Simulation summary

* Y₄AuAg₃ (P4/mmm, tetragonal), neutral gold self-interstitial (Auᵢ), supercell size: 32 atoms: mBEEF N(E) within ~0.4 eV of E_F 0.609 states/eV per atom
* Hf₄MoPd₃ (P4/mmm, tetragonal), neutral hafnium-site vacancy (VHf) (8-fold site), supercell size: 32 atoms: MGGAC N(E) within ~0.4 eV of E_F 0.788 states/eV per atom
* Hf₃Zr₂Ge₃ (P6₃/mcm, hexagonal), tantalum dopant on a zirconium site (TaZr), 1/8 substitution: MS-PBEl N(E) within ~0.4 eV of E_F 0.489 states/eV per atom
* Nb2Ru (P-3m1), neutral Nb vacancy (next to 2 Nb and 6 Ru), 54-atom cell: r2SCAN+SOC N(E) within ~0.4 eV of E_F 0.561 states/eV per atom
* Pt₃TeS₂Se₃ (P3m1, trigonal): r2SCAN+D3(BJ) (remark: doubtful) N(E) within ~0.4 eV of E_F 0.211 states/eV per atom
* A15 niobium-germanium, gadolinium dopant on a niobium site (GdNb), 1/24 substitution: HSE06 hybrid DFT (remark: doubtful: the cell isn't fully relaxed) N(E) within ~0.4 eV of E_F 0.770 states/eV per atom, spin polarization around the Fermi energy -3.20 %, total spin moment m_s of the cell 12.05 μ_B, largest atomic spin magnetic moment 7.321 μ_B
* Ge₂Si₅C₅Sn₂ (R3m, rhombohedral), neutral antisite germanium on the tin sublattice (GeSn) (site 1 of 2), supercell size: 42 atoms: DFT-LDA N(E) within ~0.4 eV of E_F 0.128 states/eV per atom
* MoAl₅ (P6₃22, hexagonal), antimony dopant on an aluminum site (SbAl) (site 1 of 3), 1/30 substitution: HSEsol N(E) within ~0.4 eV of E_F 0.182 states/eV per atom
* Ti₄C₂SSe (P6̄m2, hexagonal), chlorine dopant on a sulfur site (ClS), 1/4 substitution: r2SCAN+SOC N(E) within ~0.4 eV of E_F 0.351 states/eV per atom
* SrHg₃ (P6₃/mmc, hexagonal): HSE06 hybrid DFT N(E) within ~0.4 eV of E_F 0.448 states/eV per atom
* V16SiC4 (C2/m): BLYP N(E) within ~0.4 eV of E_F 0.815 states/eV per atom
* Ca₂Sc₂AlZn₇ (Pm, monoclinic), two solute atoms far from each other: r2SCAN+rVV10 (remark: doubtful: the average over energy may be far from the value at the Fermi level itself, and can even change the other way) N(E) within ~0.4 eV of E_F 0.479 states/eV per atom
* Cr3Si-type Ta₃Pt, neutral interstitial oxygen (Oᵢ), supercell size: 32 atoms: r2SCAN meta-GGA N(E) within ~0.4 eV of E_F 0.811 states/eV per atom
* Mg₃HfCo₈ (P3m1, trigonal), neutral magnesium-site vacancy (VMg) (next to 12 Co and 4 Mg), supercell size: 36 atoms: DFT (PBEsol) N(E) within ~0.4 eV of E_F 1.163 states/eV per atom, spin polarization around the Fermi energy -44.58 %, largest atomic spin magnetic moment 1.380 μ_B
* MnIr8 (I4/mmm), neutral N interstitial, 27-atom cell: mBEEF N(E) within ~0.4 eV of E_F 0.864 states/eV per atom, spin polarization around the Fermi energy 12.55 %, total spin moment m_s of the cell 5.108 μ_B, largest atomic spin magnetic moment 3.204 μ_B
* BaMgZnGa₂ (I4̄m2, tetragonal): DFT-LDA N(E) within ~0.4 eV of E_F 0.481 states/eV per atom